Computed values

- GaAlCaB2O7 (R3c, No. 161): DFT-r2SCAN volume 13.4 A^3/atom
- chalcopyrite zinc tin phosphide, Mg dopant on a Zn site (MgZn), 1 in every 8 substituted: DFT-r2SCAN lattice constant a 5.677 angstrom, length of lattice vector c 11.35 angstrom, avg. dopant–NN distance (4 neighbors) 2.496 angstrom, volume change per atom 1.276 %